Calculated properties

Formula; Symmetry; Case; Theory; Remark; Result
gas-phase reaction e + PH₂(NH₂) → NH₂⁺ + PH₂ + 2e; -; -; ωB97M-V//ωB97X-D3(BJ); not checked against measurements; thermochemical threshold at 0 K 14.37 eV
I loss from SiIN(C(CH₃)(NCH₃))(CH₃)* to give SiN(C(CH₃)(NCH₃))(CH₃)* + I* on the Ru/Si-terminated (110) facet of RuSi (CsCl prototype); -; -; RPBE//rev-vdW-DF2; not checked against measurements; surface reaction energy ΔE, each adsorbate in its own cell 0.24 eV
Ce-substituted Pca2₁ HfO₂, 6.25% of cation sites; -; zero external stress, one Hf₃₀Ce₂O₆₄ SQS supercell, one domain, index 1 for the long axis and 3 for the polar axis, pointing along P relative to fluorite; PBEsol; not checked against measurements; "elastic stiffness constant C11 377 GPa; elastic stiffness constant C22 390 GPa; elastic stiffness constant C33 380 GPa; elastic stiffness constant C23 133 GPa; elastic stiffness constant C13 119 GPa; elastic stiffness constant C12 152 GPa"
CH3C(CH3)N adsorbed on Cu(111); -; -; r²SCAN+rVV10//rev-vdW-DF2; the same calculation in rev-vdW-DF2 missed its lab check; energy of formation from CH₄(g), NH₃(g) and H₂(g) 2.69 eV
a free-standing (111) film of 5 cation layers cut from polar orthorhombic (Pca21) ZrO2; -; polar axis c, with 3 H2O taken up on each face per 46 Å² cell; r²SCAN+rVV10; not checked against measurements; "mean Bader charge of the cations in cation layer 1 from the face the polarization points toward 2.68 e; mean Bader charge of the cations in cation layer 2 from the face the polarization points toward 2.68 e; mean Bader charge of the cations in cation layer 3 from the face the polarization points toward 2.68 e; mean Bader charge of the cations in cation layer 4 from the face the polarization points toward 2.68 e; mean Bader charge of the cations in cation layer 5 from the face the polarization points toward 2.69 e"
β-Si₃N₄; P6₃/m; Oᵢ-Ge(Si) pair, charge 0, atom: N with 1 O at 1.51 Å, 2 Si at 1.77 to 1.83 Å and 1 Ge at 1.88 Å, 1.5 Å from the defect; r²SCAN ΔSCF; such values missed their lab check; "ΔEB(N 1s) relative to the same site in the perfect lattice 2.33 eV; N 1s BE shift referenced to the mean over N sites in the pristine host 2.44 eV; initial-state component of the nitrogen 1s XPS chemical shift, referenced to the same crystallographic site in the defect-free host 2.60 eV; core-hole screening component of the nitrogen 1s XPS chemical shift vs. the same crystallographic site in the defect-free crystal -0.27 eV"
gaseous Pt(PF3)2; -; name: bis(trifluorophosphine)platinum; ωB97M-V//ωB97X-D3(BJ); -; "ΔE_relax (cation, neutral geometry → cation geometry) -0.70 eV; anion relaxation energy (E_relaxed − E_neutral geometry) -0.37 eV"
gas-phase dissociative ionization e⁻ + MeCHO → CH2CHO + H⁺ + 2 e⁻; -; parent molecule: acetaldehyde; CCSD(T)//ωB97X-D3(BJ); -; thermochemical threshold at 0 K 17.66 eV
freestanding (100)-oriented HfO₂ thin film 6 cation layers thick, cut from the ferroelectric orthorhombic Pca2_1 phase; -; polar axis [001], H₂O-covered surfaces (1 H₂O/25 Å² each); HSE06 on r²SCAN+rVV10 geometries; "not checked against measurements; sensitive to the arrangement of H; the k-mesh can miss a band edge"; "average ionization potential of the two surfaces 7.84 eV; E_vac − E_CBM averaged over both faces 1.80 eV; calculated Eg (counting any surface states) 6.05 eV"
wurtzite AlN doped with 25% Er on the cation sites; -; relaxed lattice parameters and positions (zero stress), one Al₃₆Er₁₂N₄₈ SQS, no configurational averaging; LDA; the same calculation in r2SCAN+rVV10 missed its lab check; k_t² 13.9 %
aqueous reaction H2O + H16Si10 (SMILES [SiH2]1[SiH]2[SiH2][SiH]3[SiH2][SiH]1[SiH2][SiH]([SiH2]2)[SiH2]3) → H16OSi10 (SMILES O[Si]12[SiH2][SiH]3[SiH2][SiH]([SiH2][SiH]([SiH2]3)[SiH2]1)[SiH2]2) + H2; -; non-ionized species at 1 mol·L⁻¹ in pure water, solvent not modeled explicitly; ωB97M-V/SMD//B3LYP-D4; checked against only a few measurements; "reaction free energy at 25 °C -37.4 kJ/mol; Eel(products) − Eel(reactants) -24.8 kJ/mol"
bare CoSi₂(111) slab whose topmost trilayer is Si–Co–Si; -; "F atom (bonded to C; one of 2 alike) of intact adsorbed CF2, areal coverage of 0.91 per square nanometer"; RPBE ΔSCF on r²SCAN+rVV10 geometries; "not checked against measurements; at best metastable, as a reacted form is lower"; ΔBE(F 1s) vs. F bonded to C in CF₂(g) (adsorbate-free surface work function Φ added) -4.66 eV
isolated Y atom on free-standing monolayer 1H-MoS₂ containing a tilt grain boundary of misorientation angle 21.8° made of 5- and 7-membered rings with S-S homoelemental bonds; -; -; rev-vdW-DF2 on r²SCAN+rVV10 geometries; "not checked against measurements; assumes that the spin changes freely; leaving the opening costs more"; penetration barrier through the sheet from the landing site 1.12 eV
clean C54-TiSi₂(001) slab; -; Cl atom (bonded to Ti of the surface) of reacted SiCl4 (split into Cl3Si (on Si and Ti) and Cl (on Ti)), areal coverage of 0.64 per square nanometer; r²SCAN ΔSCF on r²SCAN+rVV10 geometries; "not checked against measurements; the thin slab distorts; the surface is metastable, as it has a lower form; other products may be lower"; "ΔBE(Cl 2p3/2) vs. Cl bonded to Si in SiCl₄(g) (adsorbate-free surface work function Φ added) -4.88 eV; initial-state term of ΔEB(Cl 2p3/2) relative to Cl attached to Si in SiCl₄ gas, after adding the work function Φ of the adsorbate-free surface -2.03 eV; final-state contribution to the Cl 2p3/2 core-level shift relative to Cl bonded to Si in gas-phase SiCl₄, with the work function of the adsorbate-free surface added -2.85 eV"
bare TiN(100); -; "reaction [C4H7O]* + Ru(PhEt)(Et-chd) → [C4H7O]Ru(PhEt)* + Et-chd (Ru(PhEt)(Et-chd) = (1-ethyl-1,4-cyclohexadiene)(ethylbenzene)ruthenium) at a full inhibitor layer of butanal (bound by butanal → C4H7O* + ½ H2; 5.6 per nm²), 1.78 nm² cell, gas at 10 Pa"; transition-state theory on r²SCAN+rVV10; "not checked against measurements; from a constrained structure, not a true saddle; its electronic state is in doubt; the final products' energy is unknown; with estimated vibrations"; "log10 of the net rate per site in s⁻¹ at 150 °C, ignoring competing reactions -55.1; log10 of the net rate per site in s⁻¹ at 250 °C, ignoring competing reactions -44.9; log10 of the net rate per site in s⁻¹ at 350 °C, ignoring competing reactions -37.9"
freestanding (100)-oriented Hf₀.₅Zr₀.₅O₂ thin film 6 cation layers thick, cut from the ferroelectric orthorhombic Pca2_1 phase; -; polar axis c, Hf and Zr in alternate planes, 1×2 cell, bare, doped with 1 Ge for Hf per 51 Å² cell, dopants in the second cation layer at the face with the lower vacuum level before doping; LDA on r²SCAN+rVV10 geometries; not checked against measurements; "energy of solution of germanium from rutile GeO₂, forming monoclinic HfO₂ 0.066 eV per Ge; change with doping in E_vac(high) − E_vac(low), with high and low denoting the faces as ranked before doping -0.05 eV"